Within DFT-r2SCAN, the calcium rhodium nitride Ca2RhN2 (I4/mmm) is found to have a resistivity at 300 K of 39.6 μΩ cm.
BaMg2AgGa (I4mm) (on the lattice of BaMg2InGa) was studied in DFT-PBEsol, where its resistivity at 300 K equals 56.2 μΩ cm.